| compound | space group | theory | remark | result |
|---|---|---|---|---|
| PdCo3 | P-6m2 | PET-OMat-S (machine-learned potential) | - | K0 179 GPa |
| VReS3Te | P3m1 | PET-OMat-S (machine-learned potential) | doubtful: it includes the strain energy of another functional's geometry | ΔHf -0.40 eV per atom |